## diamond cubic Si (space group Fd-3m), interstitial As, in its lowest form at each charge
hybrid DFT (HSE06) results
formation energy relative to the unstrained crystal at -1.5% hydrostatic volume strain, defect charge 0: 179 meV
formation energy relative to the unstrained crystal at +1.5% hydrostatic volume strain, defect charge 0: -176 meV
ΔE$_{f}$ at +2% biaxial strain in the (001) plane, lowest-energy defect orientation, q = 0: -318 meV
formation enthalpy change of the defect in charge state 0 with uniaxial loading along [110] to -1% strain, preferred orientation: -18 meV
formation enthalpy change of the defect in charge state 0 with uniaxial loading along [110] to +1% strain, preferred orientation: -161 meV

## bcc iron, substitutional vanadium
RPBE results
remark: this method missed its lab check
change in defect formation energy at -1.5% volumetric strain under hydrostatic deformation: 50 meV
change in defect formation energy at +1.5% volumetric strain under hydrostatic deformation: -50 meV
change in defect formation energy at -2% biaxial strain in the (110) plane: 89 meV
change in defect formation energy at +2% biaxial strain in the (110) plane: -57 meV
ΔE$_{f}$ at -1% strain under uniaxial stress along [100]: 11 meV
ΔE$_{f}$ at +1% strain under uniaxial stress along [100]: -9 meV

## magnesium oxide (MgO) (space group Fm$\bar{3}$m), substitutional Hf on the Mg site (Hf$_{\mathrm{Mg}}$), most favourable atomic arrangement for each defect charge
hybrid DFT (HSE06) results
remark: the supercell may bias an open shell's anisotropy; not checked against measurements
ΔE^f (q = +1, E$_{F}$ = E$_{v}$, hydrostatic, ΔV/V$_{0}$ = -1.5%): 137 meV
ΔE^f (q = +1, E$_{F}$ = E$_{v}$, hydrostatic, ΔV/V$_{0}$ = +1.5%): -130 meV
ΔE$_{f}$ at -2% biaxial strain in the (001) plane, lowest-energy defect orientation, q = +1, E$_{F}$ = E$_{VBM}$: 296 meV
ΔE$_{f}$ at +2% biaxial strain in the (001) plane, lowest-energy defect orientation, q = +1, E$_{F}$ = E$_{VBM}$: -248 meV
formation enthalpy change of the defect in charge state +1 with uniaxial loading along [110] to -1% strain, preferred orientation, Fermi energy at the valence-band edge: 84 meV
formation enthalpy change of the defect in charge state +1 with uniaxial loading along [110] to +1% strain, preferred orientation, Fermi energy at the valence-band edge: -32 meV

## anatase titanium dioxide (space group I4$_{1}$/amd), Al–vacancy defect pair (Al$_{\mathrm{Ti}}$–Va$_{\mathrm{O}}$), most favourable atomic arrangement for each defect charge
hybrid DFT (HSE06) results
remark: not checked against measurements
ΔE^f (q = +1, E$_{F}$ = E$_{v}$, hydrostatic, ΔV/V$_{0}$ = -1.5%): 73 meV
formation enthalpy change of the defect in charge state +1 with uniaxial loading along [100] to -1% strain, preferred orientation, Fermi energy at the valence-band edge: -84 meV

## copper (Cu) (space group Fm$\bar{3}$m), substitutional Re (Re$_{\mathrm{Cu}}$)
DFT-PBEsol results
remark: this method missed its lab check
change in defect formation energy at -1.5% volumetric strain under hydrostatic deformation: 73 meV
change in defect formation energy at +1.5% volumetric strain under hydrostatic deformation: -66 meV
change in defect formation energy at -2% biaxial strain in the (111) plane: 121 meV
change in defect formation energy at +2% biaxial strain in the (111) plane: -112 meV
ΔE$_{f}$ at -1% strain under uniaxial stress along [100]: 4 meV
ΔE$_{f}$ at +1% strain under uniaxial stress along [100]: -11 meV

## zinc-blende SiGe (space group F-43m), B on Ge's site next to a vacancy of Si, an ordered alloy, in its lowest form at each charge
hybrid DFT (HSE06) results
remark: the spin is unsure; not checked against measurements
ΔE^f (q = -1, E$_{F}$ = E$_{v}$, hydrostatic, ΔV/V$_{0}$ = -1.5%): -199 meV
ΔE^f (q = -1, E$_{F}$ = E$_{v}$, hydrostatic, ΔV/V$_{0}$ = +1.5%): 174 meV
ΔE$_{f}$ at -2% biaxial strain in the (001) plane, lowest-energy defect orientation, q = -1, E$_{F}$ = E$_{VBM}$: -505 meV
ΔE$_{f}$ at +2% biaxial strain in the (001) plane, lowest-energy defect orientation, q = -1, E$_{F}$ = E$_{VBM}$: 71 meV
formation enthalpy change of the defect in charge state -1 with uniaxial loading along [110] to -1% strain, preferred orientation, Fermi energy at the valence-band edge: -184 meV
formation enthalpy change of the defect in charge state -1 with uniaxial loading along [110] to +1% strain, preferred orientation, Fermi energy at the valence-band edge: -2 meV

## low quartz (silica), F–vacancy defect pair (F$_{\mathrm{O}}$–Va$_{\mathrm{O}}$), most favourable atomic arrangement for each defect charge
hybrid DFT (HSE06) results
remark: not checked against measurements
ΔE^f (q = +1, E$_{F}$ = E$_{v}$, hydrostatic, ΔV/V$_{0}$ = -1.5%): -51 meV
ΔE^f (q = +1, E$_{F}$ = E$_{v}$, hydrostatic, ΔV/V$_{0}$ = +1.5%): 56 meV
strain-induced shift in formation energy under -2% in-plane biaxial strain on (001), q = +1, E$_{F}$ = E$_{VBM}$: -134 meV
strain-induced shift in formation energy under +2% in-plane biaxial strain on (001), q = +1, E$_{F}$ = E$_{VBM}$: 170 meV
formation enthalpy change of the defect in charge state +1 with uniaxial loading along [100] to -1% strain, preferred orientation, Fermi energy at the valence-band edge: -68 meV
formation enthalpy change of the defect in charge state +1 with uniaxial loading along [100] to +1% strain, preferred orientation, Fermi energy at the valence-band edge: 18 meV

## C (space group Fd-3m), Al on C's site next to B on C's site, in its lowest form at each charge
hybrid DFT (HSE06) results
formation energy relative to the unstrained crystal at -1.5% hydrostatic volume strain, defect charge 0: 471 meV
formation energy relative to the unstrained crystal at +1.5% hydrostatic volume strain, defect charge 0: -466 meV
ΔE$_{f}$ at -2% biaxial strain in the (001) plane, lowest-energy defect orientation, q = 0: 1048 meV
ΔE$_{f}$ at +2% biaxial strain in the (001) plane, lowest-energy defect orientation, q = 0: -1140 meV
formation enthalpy change of the defect in charge state 0 with uniaxial loading along [110] to -1% strain, preferred orientation: 193 meV
formation enthalpy change of the defect in charge state 0 with uniaxial loading along [110] to +1% strain, preferred orientation: -335 meV

## α-aluminum oxide (space group R$\bar{3}$c), substitutional As on the Al site (As$_{\mathrm{Al}}$), most favourable atomic arrangement for each defect charge
hybrid DFT (HSE06) results
remark: the supercell may bias an open shell's anisotropy; not checked against measurements
ΔE^f (q = -1, E$_{F}$ = E$_{v}$, hydrostatic, ΔV/V$_{0}$ = -1.5%): 309 meV
ΔE^f (q = -1, E$_{F}$ = E$_{v}$, hydrostatic, ΔV/V$_{0}$ = +1.5%): -305 meV
strain-induced shift in formation energy under -2% in-plane biaxial strain on (001), q = -1, E$_{F}$ = E$_{VBM}$: 757 meV
strain-induced shift in formation energy under +2% in-plane biaxial strain on (001), q = -1, E$_{F}$ = E$_{VBM}$: -950 meV
strain-induced shift in formation energy for charge state q = -1 with E$_{F}$ at the valence band maximum, uniaxial stress along [100], ε = -1%: 125 meV
strain-induced shift in formation energy for charge state q = -1 with E$_{F}$ at the valence band maximum, uniaxial stress along [100], ε = +1%: -174 meV

## β-gallium(III) oxide, In–vacancy defect pair (In$_{\mathrm{Ga}}$–Va$_{\mathrm{Ga}}$), most favourable atomic arrangement for each defect charge
hybrid DFT (HSE06) results
remark: the supercell may bias an open shell's anisotropy; not checked against measurements
ΔE^f (q = -2, E$_{F}$ = E$_{v}$, hydrostatic, ΔV/V$_{0}$ = -1.5%): 137 meV
ΔE^f (q = -2, E$_{F}$ = E$_{v}$, hydrostatic, ΔV/V$_{0}$ = +1.5%): -153 meV
strain-induced shift in formation energy under -2% in-plane biaxial strain on (001), q = -2, E$_{F}$ = E$_{VBM}$: -47 meV
strain-induced shift in formation energy under +2% in-plane biaxial strain on (001), q = -2, E$_{F}$ = E$_{VBM}$: -240 meV
strain-induced shift in formation energy for charge state q = -2 with E$_{F}$ at the valence band maximum, uniaxial stress along [100], ε = -1%: 88 meV
strain-induced shift in formation energy for charge state q = -2 with E$_{F}$ at the valence band maximum, uniaxial stress along [100], ε = +1%: -94 meV

## fcc iridium (space group Fm$\bar{3}$m), substitutional Cd (Cd$_{\mathrm{Ir}}$)
DFT-PBEsol results
remark: this method missed its lab check
change in defect formation energy at -1.5% volumetric strain under hydrostatic deformation: 132 meV
change in defect formation energy at +1.5% volumetric strain under hydrostatic deformation: -134 meV
change in defect formation energy at -2% biaxial strain in the (111) plane: 236 meV
change in defect formation energy at +2% biaxial strain in the (111) plane: -292 meV
ΔE$_{f}$ at -1% strain under uniaxial stress along [100]: 35 meV
ΔE$_{f}$ at +1% strain under uniaxial stress along [100]: -42 meV

## beta-silicon nitride, substitutional Mn on the Si site (Mn$_{\mathrm{Si}}$), most favourable atomic arrangement for each defect charge
hybrid DFT (HSE06) results
remark: the supercell may bias an open shell's anisotropy; not checked against measurements
formation energy relative to the unstrained crystal at -1.5% hydrostatic volume strain, defect charge 0: 103 meV
formation energy relative to the unstrained crystal at +1.5% hydrostatic volume strain, defect charge 0: -103 meV
ΔE$_{form}$ (-2% biaxial strain, (001) plane, q = 0): 9 meV
formation enthalpy change of the defect in charge state 0 with uniaxial loading along [100] to -1% strain, preferred orientation: -3 meV
formation enthalpy change of the defect in charge state 0 with uniaxial loading along [100] to +1% strain, preferred orientation: -20 meV

## cubic indium(III) oxide, N–N defect pair (N$_{\mathrm{O}}$–N$_{\mathrm{O}}$), most favourable atomic arrangement for each defect charge
hybrid DFT (HSE06) results
remark: the supercell may bias an open shell's anisotropy; not checked against measurements
ΔE^f (q = +3, E$_{F}$ = E$_{v}$, hydrostatic, ΔV/V$_{0}$ = -1.5%): 228 meV
ΔE^f (q = +3, E$_{F}$ = E$_{v}$, hydrostatic, ΔV/V$_{0}$ = +1.5%): -229 meV
ΔE$_{f}$ at -2% biaxial strain in the (001) plane, lowest-energy defect orientation, q = +3, E$_{F}$ = E$_{VBM}$: 279 meV
ΔE$_{f}$ at +2% biaxial strain in the (001) plane, lowest-energy defect orientation, q = +3, E$_{F}$ = E$_{VBM}$: -314 meV
formation enthalpy change of the defect in charge state +3 with uniaxial loading along [110] to -1% strain, preferred orientation, Fermi energy at the valence-band edge: 14 meV
formation enthalpy change of the defect in charge state +3 with uniaxial loading along [110] to +1% strain, preferred orientation, Fermi energy at the valence-band edge: -64 meV

## wurtzite gallium nitride (space group P6$_{3}$mc), substitutional As on the Ga site (As$_{\mathrm{Ga}}$), most favourable atomic arrangement for each defect charge
hybrid DFT (HSE06) results
remark: not checked against measurements
ΔE^f (q = +2, E$_{F}$ = E$_{v}$, hydrostatic, ΔV/V$_{0}$ = -1.5%): 3 meV
ΔE^f (q = +2, E$_{F}$ = E$_{v}$, hydrostatic, ΔV/V$_{0}$ = +1.5%): -4 meV
strain-induced shift in formation energy under -2% in-plane biaxial strain on (001), q = +2, E$_{F}$ = E$_{VBM}$: 140 meV
strain-induced shift in formation energy under +2% in-plane biaxial strain on (001), q = +2, E$_{F}$ = E$_{VBM}$: 142 meV
strain-induced shift in formation energy for charge state q = +2 with E$_{F}$ at the valence band maximum, uniaxial stress along [100], ε = -1%: 97 meV
strain-induced shift in formation energy for charge state q = +2 with E$_{F}$ at the valence band maximum, uniaxial stress along [100], ε = +1%: 50 meV

## rock-salt TiC (space group Fm-3m), In on Ti's site
DFT-PBEsol results
remark: not checked against measurements
change in defect formation energy at -1.5% volumetric strain under hydrostatic deformation: 185 meV
change in defect formation energy at +1.5% volumetric strain under hydrostatic deformation: -180 meV
change in defect formation energy at -2% biaxial strain in the (001) plane: 376 meV
change in defect formation energy at +2% biaxial strain in the (001) plane: -377 meV
ΔE$_{f}$ at -1% strain under uniaxial stress along [100]: 76 meV
ΔE$_{f}$ at +1% strain under uniaxial stress along [100]: -78 meV

## 3C-silver, substitutional Ga (Ga$_{\mathrm{Ag}}$)
DFT-PBEsol results
remark: this method missed its lab check
change in defect formation energy at -1.5% volumetric strain under hydrostatic deformation: -9 meV
change in defect formation energy at +1.5% volumetric strain under hydrostatic deformation: 8 meV
change in defect formation energy at -2% biaxial strain in the (111) plane: -26 meV
change in defect formation energy at +2% biaxial strain in the (111) plane: 8 meV
ΔE$_{f}$ at -1% strain under uniaxial stress along [100]: -2 meV
ΔE$_{f}$ at +1% strain under uniaxial stress along [100]: -1 meV